| crystal | space group | case | method | remark | result |
|---|---|---|---|---|---|
| amorphous In-Zn mixed oxide with a molar In-to-Zn ratio of 1:1 | - | Zn atom (neighbours O at 1.92, 1.96, 2.00 and 2.07 Å; nearest metal Zn at 2.81 Å), defect-free, quenched sample 5 | DFT-r2SCAN | not checked against measurements; a learned potential made the glass | initial-state zinc 1s core-electron binding energy minus its mean value in the film without defects -0.18 eV |
| amorphous In-Zn oxide (In:Zn = 1:2) | - | In atom (bonded to 5 O at 2.09 to 2.22 Å) (the higher in coupling of 2 such), defect-free, quenched sample 7 | r2SCAN with semicore states | such values missed their lab check, which had only other elements; a learned potential made the glass | quadrupole coupling constant C_Q of ¹¹⁵In 235 MHz |
| amorphous In-Zn mixed oxide with a molar In-to-Zn ratio of 5:1 | - | O atom (bonded to 4 In; 3.45 Å from the defect) at an O vacancy (charge +2; the missing O was bonded to 1 In and 2 Zn; nearest metals In at 2.2 Å, Zn at 2.3 Å, Zn at 2.5 Å, In at 3.2 Å and In at 3.7 Å) | LAK on r2SCAN geometries | such values missed their lab check; a learned potential made the glass | C_Q(¹⁷O) 1.77 MHz |
| aminated monoclinic HfO2(001), with 3.8 bridging NH2 and 3.8 bridging OH per nm² | - | intact adsorbed H2O, coverage 0.95 per nm² | r2SCAN on r2SCAN+rVV10 geometries | the surface is metastable, as it has a lower form; at best metastable, as a reacted form is lower | vacuum-level shift upon adsorption (vs. the adsorbate-free surface) -0.41 eV |
| Ta2AlC | P63/mmc | point defect Hf_Ta | DFT-r2SCAN | - | μ(Hf) 0 μ_B; relaxation volume ΔV_rel 3.4 Å3; minimum Hf-C distance 2.22 Å; minimum Hf-Al distance 2.86 Å |
| gas-phase reaction WCl5F + HF → WCl4F2 + HCl | - | - | ωB97X-D3(BJ) | - | S(products) − S(reactants) at 298 K and 1 bar -3.0 J/(mol K); reaction zero-point energy change ΔE_ZPE -3.7 kJ mol⁻¹ |
| amorphous Ga-Zn mixed oxide with a molar Ga-to-Zn ratio of 2:1 | - | Zn atom (bonded to 5 O at 1.87 to 2.40 Å), defect-free, quenched sample 3 | r2SCAN with semicore states | such values missed their lab check; a learned potential made the glass | ⁶⁷Zn quadrupolar coupling constant C_Q -28.4 MHz |
| Si0.5Ge0.5(100)-(2×1), with one Cl on each dimer atom | - | Si atom (in H2ISi; bonded to 2 H and I, and to Cl of the surface) of reacted SiH2I2 (split into ClH2ISi (with Cl from the slab, with no bond to the surface) and I (on Ge)), coverage 0.82 per nm² | r2SCAN ΔSCF on r2SCAN+rVV10 geometries | its lab check passed, but had no case like this; one random arrangement of the alloy; other products may be lower | Si 2p3/2 BE (vs. E_vac of the adsorbate-free surface, one-point calibration to experiment) 107.29 eV; Si 2p3/2 core-level shift with respect to the substrate line 1.98 eV; ΔBE_initial(Si 2p3/2) vs. substrate peak 0.09 eV; Si 2p3/2 XPS shift due to final-state effects, measured from the substrate's own peak 1.89 eV |
| a Si dangling bond (backed by two O and one Si) with added SH near the interface of SiO2 on Si(001) (model 2) | - | 0.9 Å into the amorphous SiO2 from interface 1 | DFT-HSE06 | one site in one model; the defect moves or rebonds away from this site; the site was built around H, so may be tight; a lower structure may be missing; its depth differs with its charge; not checked against measurements | passivation reaction energy (negative if exothermic) exchanging atoms with orthorhombic S8 and H2 molecules (Fermi level at mid-gap of Si) -0.84 eV; passivation energy with H2S, releasing 1/2 H2 (negative if exothermic, Fermi level at Si midgap) -0.41 eV |
| wurtzite AlN | P63mc | Hf on Al's site next to a vacancy of N, net spin 1 μB at charge +1 and 2 μB at charge 0 | DD-r2SCAN | such values missed their lab check | emission FWHM at 0 K for electron capture in charge state +1 0.52 eV; photoluminescence linewidth at 0 K for recombination of a valence-band hole with the defect in charge state 0 0.51 eV |
| interstitial O near the interfaces of HfO2 on an interfacial SiO2 layer on Si(001) | - | 0.6 Å into the Si from interface 1, the upper (001) face of Si against SiO2, bonded to 2 Si at charge 0, bonded to 2 Si at charge -2, Fermi level at the VBM of Si, against O2 molecules | DFT-r2SCAN | one site in one model; its rebonding leaves an atom further out short of a bond; not converged with the cell's size; its depth differs with its charge; not checked against measurements | E_form(q = -1) -1.40 eV |
| SiGe (F-43m) at a substitutional O doping level of 3.7×10²⁰ cm⁻³ (Si-site dopant fraction x = 1.56%) | - | ordered alloy, periodic array of neutral dopants, at the undoped r2SCAN lattice, site symmetry 3m, no spin-orbit coupling | LAK on r2SCAN geometries | not checked against measurements; another form is close in energy, and other methods may prefer it; one dopant per cell can't show mixed charge states | number of itinerant carriers in the host bands per dopant 0.00 |